Calculated properties

NbCrN (space group P4/nmm), Se substituting for N, 1 in 8 by optB88-vdW (remark: doubtful: it includes the strain energy of another functional's geometry) → energy of substitution 4.80 eV
Nb6TaC3N4 (space group Cm), Cl(N) center (site 4 of 4), 1 out of 12 by hybrid DFT (HSE06) (remark: doubtful: it includes the strain energy of another functional's geometry) → energy of substitution 2.12 eV
A15 V3Sn (space group Pm-3n), In substituting for V, 1 in 24 by r²SCAN+SOC → energy of substitution 0.87 eV
Pt3In2 (space group P63/mmc), Ga substituting for Pt, 1 in 24 by SevenNet-l3i5 (machine-learned potential) → energy of substitution 0.19 eV
B20 NiSi (space group P213), Cu substituting for Ni, 1 in 16 by hybrid DFT (HSE06) (remark: doubtful: it includes the strain energy of another functional's geometry) → energy of substitution 1.83 eV
Zn5Hg3S4Te4 (space group Pm), Sb(Te) center (site 4 of 4), 1 out of 8 by PBEsol+D3(BJ) (remark: doubtful: it includes the strain energy of another functional's geometry) → energy of substitution 1.24 eV
CuCo2As2O8 (space group P-1), Sb substituting for As, 1 in 8 by DFT (PBEsol) (remark: doubtful: the cell isn't fully relaxed) → energy of substitution 0.67 eV
Sc4Ge2O (space group I4/mmm), Bi(Ge) center, 1 out of 10 by DFT (PBEsol) → energy of substitution 0.51 eV
La2AsSb (space group R-3m), Se(As) center, 1 out of 7 by MS-B86bl (remark: doubtful: it includes the strain energy of another functional's geometry) → energy of substitution -1.21 eV
Zn7CdS7Se (space group P3m1), Sb(Se) center, 1 out of 4 by SOGGA (remark: doubtful: it includes the strain energy of another functional's geometry) → energy of substitution 2.07 eV
CuAg3Pd4 (space group C2/m), Ni(Pd) center, 1 out of 16 by hybrid DFT (HSE06) (remark: doubtful: it includes the strain energy of another functional's geometry) → energy of substitution 0.95 eV
La4RuCu3 (space group Pmm2), Au substituting for Cu (next to 7 La and 2 Ru), 1 in 12 by vdW-DF3-opt1 (remark: doubtful: it includes the strain energy of another functional's geometry) → energy of substitution -1.24 eV
PtPd3Ga4 (space group R3), Zn substituting for Ga (next to 6 Ga, 6 Pd and 1 Pt), 1 in 16 by SevenNet-0 (machine-learned potential) → energy of substitution 0.07 eV
CuSrSF (space group P4/nmm), Br(F) center, 1 out of 8 by hybrid DFT (HSE06) (remark: doubtful: it includes the strain energy of another functional's geometry) → energy of substitution 4.81 eV
VBa2S4 (space group P2_1/m), In(V) center, 1 out of 4 by hybrid DFT (HSE06) (remark: doubtful: the cell isn't fully relaxed) → energy of substitution 1.82 eV
1T-platinum disulfide, Be(Pt) center, 1 out of 9 by r²SCAN+rVV10 → energy of substitution 1.04 eV
Ni4Ti5P4 (space group P-1), Co(Ni) center, 1 out of 8 by r²SCAN+rVV10 → energy of substitution 0.35 eV
SnBe2SiAs4 (space group I-4), Cu(Be) center (site 2 of 2), 1 out of 10 by DFT (PBEsol) → energy of substitution 0.95 eV
rhombohedral lanthanum gallate, Cr(Ga) center, 1 out of 8 by r²SCAN+rVV10 → energy of substitution -1.02 eV
FeRuCaSi2 (space group I-4m2), Os(Fe) center, 1 out of 5 by DFT (r2SCAN) → energy of substitution -0.95 eV
scheelite scandium vanadate, Re(V) center, 1 out of 8 by DFT (r2SCAN) (remark: doubtful: two programs disagree under PBEsol) → energy of substitution 4.21 eV
6R-tantalum disulfide, As(Ta) center (site 2 of 2), 1 out of 8 by rVV10 → energy of substitution 3.78 eV
Hf2TaSnS8 (space group P3m1), Ti substituting for Hf (site 2 of 2), 1 in 8 by PET-OMAD-S (machine-learned potential) (remark: doubtful: it includes the strain energy of another functional's geometry) → energy of substitution 0.83 eV
KTlCl2 (space group P4/mmm), Rb-for-K substitution, 1/8 substitution by mBEEF → energy of substitution -0.05 eV